Q: What does HSE06 hybrid DFT give for an O atom (bonded to 3 Hf at 2.04 to 2.22 Å; 6.1 Å into the amorphous HfO2 from the interface) in a stack of amorphous SiO₂ capped with amorphous HfO₂ (model no. 2) (remark: one small model of the interface)?
A: The ground-state O partial charge from intrinsic atomic orbitals is -0.78 e.

Task: estimate the HSE06 hybrid DFT result for an O atom (bonded to 2 Si at 1.64 to 1.67 Å with an angle of 139°; 0.6 Å into the amorphous SiO2 from the interface) in a stack of SiO₂ film on the Si(111) substrate (remark: one small model of the interface).
Answer: ground-state O partial charge from intrinsic atomic orbitals -0.90 e

Task: estimate the HSE06 hybrid DFT result for an O atom (bonded to 1 Al at 1.78 Å, 1 Ga at 1.86 Å and 1 In at 2.14 Å; 0.3 Å into the In0.5Ga0.5As from the interface) in a stack of Al₂O₃-covered, cation-terminated In₀.₅Ga₀.₅As(001) (remark: one small model of the interface; the alloy is an ordered stand-in).
Answer: ground-state O partial charge from intrinsic atomic orbitals -0.86 e

Q: What does HSE06 hybrid DFT give for an O atom (bonded to 1 Si at 1.64 Å and 2 Hf at 2.11 to 2.20 Å; at the SiO2/HfO2 interface nearest the channel's lower face) in a stack of HfO₂/SiO₂ on a (110)-oriented silicon substrate (remark: one small model of the interface)?
A: The ground-state O partial charge from intrinsic atomic orbitals is -0.85 e.

Q: What does HSE06 hybrid DFT give for an O atom (bonded to 3 Si at 1.69 to 1.75 Å; 4.0 Å from the defect's centre; 0.4 Å into the amorphous SiO2 from the interface) at an O vacancy (charge +2; 2.7 Å into the amorphous SiO2 from the interface) in a stack of layer of SiO₂ on top of Si₃N₄ (remark: one small model of the interface)?
A: The ground-state O partial charge from intrinsic atomic orbitals is -0.87 e.

Q: What does HSE06 hybrid DFT give for an O atom (bonded to 3 Al at 1.74 to 1.91 Å; 1.7 Å into the amorphous Al2O3 from the interface) in a stack of overlayer of Al₂O₃ on (001)-oriented InP terminated by indium atoms (remark: one small model of the interface)?
A: The ground-state O partial charge from intrinsic atomic orbitals is -0.92 e.

Task: estimate the HSE06 hybrid DFT result for an O atom (bonded to 1 Hf at 1.98 Å and 2 In at 2.10 to 2.21 Å; 0.4 Å into the InP from the interface) in a stack of overlayer of HfO₂ on (001)-oriented InP terminated by indium atoms (remark: one small model of the interface).
Answer: ground-state O partial charge from intrinsic atomic orbitals -0.82 e

Q: What does HSE06 hybrid DFT give for an O atom (bonded to 1 Al at 1.77 Å and 2 Hf at 2.05 to 2.57 Å; 1.6 Å from the defect's centre; 0.5 Å into the amorphous HfO2 from the interface) at an O vacancy (charge +2; 1.0 Å into the amorphous Al2O3 from the interface) in a stack of a-HfO₂/a-Al₂O₃ stack (remark: one small model of the interface; includes a wider rearrangement of the stack)?
A: The ground-state O partial charge from intrinsic atomic orbitals is -0.87 e.

Task: estimate the HSE06 hybrid DFT result for an O atom (bonded to 3 Al at 1.77 to 1.97 Å; 4.0 Å into the amorphous Al2O3 from the interface) in a stack of amorphous Al2O3 on amorphous InGaZnO4 (remark: one small model of the interface).
Answer: ground-state O partial charge from intrinsic atomic orbitals -0.88 e

Q: What does HSE06 hybrid DFT give for an O atom (bonded to 1 Al at 1.80 Å and 2 In at 2.05 to 2.13 Å; 0.2 Å into the InAs from the interface) in a stack of overlayer of Al₂O₃ on (001)-oriented InAs terminated by indium atoms (remark: one small model of the interface)?
A: The ground-state O partial charge from intrinsic atomic orbitals is -0.85 e.

Q: What does HSE06 hybrid DFT give for an O atom (bonded to 1 C at 1.42 Å and 1 Al at 1.69 Å with an angle of 164°; 0.5 Å into the amorphous Al2O3 from the interface at the C face (000-1) of 4H-SiC) in a stack of 4H-SiC(0001) with an overlayer of Al₂O₃ (remark: one small model of the interface)?
A: The ground-state O partial charge from intrinsic atomic orbitals is -0.68 e.

Task: estimate the HSE06 hybrid DFT result for an O atom (bonded to 1 Si at 1.65 Å and 2 Zn at 1.87 to 2.08 Å; 0.1 Å into the amorphous InGaZnO4 from the interface) in a stack of amorphous InGaZnO₄ capped with amorphous SiO₂ (model no. 2) (remark: one small model of the interface).
Answer: ground-state O partial charge from intrinsic atomic orbitals -1.13 e